Simulation summary

Formula; Symmetry; System; Method; Remark; Result
tetragonal Ge2CO2; I-4m2; (001)-plane biaxial strain: +0.5%; PBE+D3; -; lowest q = 0 optical phonon frequency ν_opt (minus sign if imaginary) 168.4 cm-1
LaLuAl2O6; R32; -; r2SCAN; doubtful; directional harmonic mean hole mass ⟨1/mh*⟩⁻¹ 0.967 m_e